Computed values

[HSE06 ΔSCF on r2SCAN+rVV10 geometries] OH-terminated α-cristobalite SiO2(101) bearing 4.9 single Si–OH groups per square nanometer, C atom (in C4H11OSi; bonded to 3 H and C) of the adsorbed product of the step O-H* + SiMe3(OEt) → O-SiMe2(OEt)* + CH4, θ = 0.61 nm⁻² (remark: not checked against measurements; the product may have lower forms): core-level C 1s binding-energy shift (relative to C bonded to 3 H and C in gaseous SiMe3(OEt)) = 0.22 eV